## MgFe2Ir4Al (P4/mmm), transition: Curie
r2SCAN linear response, Monte Carlo results
Curie temperature by linear response: 869 K